Calculated properties

Nd2Os3Si3 (space group P4/nmm, #129), ISPIN = 1 | r2SCAN | B0 110 GPa
TiFeCo2 (space group Fm-3m, #225) | r2SCAN | B0 180 GPa
Cs2Pt (space group P63/mmc) | r²SCAN+rVV10 | B0 20 GPa
VSiN2 (space group R-3m), no spin | r2SCAN | B0 312 GPa